1. cubic Cs2F6LiTl (Fm-3m, no. 225): HSEsol formation energy from the elements -2.56 eV/atom
2. tetragonal Si (I41/a, no. 88): GGA-PBE formation energy from the elements 0.16 eV/atom
3. Cu2CdSe6 (P21/c): r²SCAN formation energy from the elements -0.23 eV/atom
4. tetragonal CoF6K2Pd (P4/mbm, no. 127): r²SCAN+U formation energy from the elements -2.41 eV/atom
5. CsMgAuTe2 (Cmme): r²SCAN formation energy from the elements -0.93 eV/atom
6. orthorhombic K2PdSb2 (Cmcm, no. 63), non-spin-polarized: r²SCAN formation energy from the elements -0.59 eV/atom
7. tetragonal BaEu2O5Pt (P4/mbm, no. 127): r²SCAN formation energy from the elements -2.58 eV/atom
8. orthorhombic CdHg4O5 (Imm2, no. 44): HSE06+D3 formation energy from the elements -0.41 eV/atom
9. rhombohedral BeCa2Pd3 (R-3m, no. 166): r²SCAN formation energy from the elements -0.63 eV/atom
10. monoclinic Hf2O6Si (C2/c, no. 15): GGA-PBE formation energy from the elements -3.21 eV/atom
11. monoclinic O50Pb29 (C2/m, no. 12): r²SCAN+rVV10 formation energy from the elements -1.04 eV/atom
12. trigonal AlBr7MgTl (P-3, no. 147): r²SCAN+rVV10 formation energy from the elements -1.17 eV/atom
13. orthorhombic Ca7Ge (Cmcm, no. 63): GGA-PBE formation energy from the elements -0.18 eV/atom
14. hexagonal AlLi2N2Ta2 (P63/mmc, no. 194): r²SCAN formation energy from the elements -0.81 eV/atom
15. monoclinic Ba2S4Si (P21/m, no. 11): GGA-PBE formation energy from the elements -1.64 eV/atom
16. orthorhombic As2Rb2Sn (Ibam, no. 72): HSE06 formation energy from the elements -0.47 eV/atom